{"formula": "O-deficient, Ho-doped monoclinic Hf0.5Zr0.5O2 (P21/c), 18.8% of cation sites holding Ho and 4.69% of O sites empty for charge neutrality", "case": "no applied stress, one SQS realization with cell contents Hf13Zr13Ho6O61", "xc": "HSE06 on r2SCAN+rVV10 geometries", "remark": "not checked against measurements; the polar phase is strongly distorted; a more distorted form of the stress-free polar phase is lower", "relative energy (polar Pca2_1 phase = 0) [meV per formula unit]": -34.0}
{"formula": "2H-MoS2", "case": "selenium-hydrogen pair (Se_S–H_i), 2H polytype, experimental lattice parameters, 0 charge state, C1-symmetric", "xc": "hybrid DFT (HSE06)", "H–S bond length at the defect [Å]": 1.383}
{"formula": "monoclinic HfO2", "sg": "P2_1/c", "case": "scandium-copper pair (Sc_Hf–Cu_i), defect charge +1, electron spin 1/2, point symmetry ~C1", "xc": "PBEsol on HSE06 geometries", "net spin magnetization summed over all Cu sites [electrons]": 0.52, "net spin magnetization summed over all Hf sites [electrons]": 0.00, "net spin magnetization summed over all O sites [electrons]": 0.48, "net spin magnetization summed over all Sc sites [electrons]": -0.01}
{"formula": "reaction dmap* → CH3CHCH2N(CH3)CH3* + O* on Al-terminated Ni2Al3(10-11)", "case": "dmap: 1-dimethylamino-2-propoxide", "xc": "RPBE//rev-vdW-DF2", "remark": "not checked against measurements", "energy change of the surface reaction, each species adsorbed on its own [eV]": -1.50}